β-Ga2O3 (space group C2/m) doped with 1.6×10²¹ cm⁻³ Tl (4.17% substitution on the Ga sublattice), periodic array of neutral dopants, site beside 6 O, at the undoped r2SCAN lattice, site symmetry m
functional: r2SCAN
remark: not checked against measurements
mean nearest-neighbour distance of thallium: 2.206 Å
d_min(Tl–NN): 2.122 Å
longest bond distance from Tl to its first coordination shell: 2.292 Å
displacement Δr of Tl relative to the host lattice site: 0.15 Å
average distance from the original host atom to its nearest neighbors before substitution: 1.998 Å
average relative lattice constant change expected on relaxing the supercell: 0.634 %